VFeP (space group P6_3/mmc, no. 194) by GGA-PBEsol → D_calc 6.957 g/cm^3, average distance from each atom to its closest neighbor 2.332 Å, unit-cell parameter a 3.936 Å, lattice parameter c 4.903 Å, avg. NN distance at the P site (11 neighbors) 2.474 Å
Mg2OS (space group Pmmn, no. 59) by GGA-PBEsol → formation energy from the elements -2.10 eV atom⁻¹
ordered NbS0.75Se1.25 (space group P3m1, no. 156), -1.2% uniaxial strain along [1-100] by rVV10 → density of states within about 0.4 eV of the Fermi energy 0.744 states/eV per atom, E_strain 1.150 meV per atom, tension-positive uniaxial stress -1.490 GPa
Sc2HfAg (space group P4/mmm) by GGA-PBEsol → lowest zone-center optical phonon frequency (negative if imaginary) 89.58 1/cm
TiNbWCu (space group Pmmm, no. 47) by rev-vdW-DF2 → V/N 15.6 Å³ per atom
ordered Sn0.25Ge0.375Si0.375 (space group Pm, no. 6) by HSE06 → calculated energy gap 0.54 eV
Rb2ZnO2 (space group Ibam, no. 72) by r²SCAN → D_calc 4.734 g/cm^3, average distance from each atom to its closest neighbor 2.335 Å, unit-cell parameter a 6.244 Å, lattice parameter b 11.03 Å, lattice parameter c 5.468 Å, avg. NN distance at the Rb site (10 neighbors) 3.097 Å
YScN2 (space group Pmmn, no. 59) by GGA-PBEsol → Hill-averaged shear modulus GH 139.2 GPa, Hill-averaged Young's modulus 334.9 GPa, ν_VRH 0.203, longitudinal wave speed cL in a polycrystal 8.416 km/s, speed of sound (shear waves, polycrystal) 5.136 km/s, θD from elastic constants 723.1 K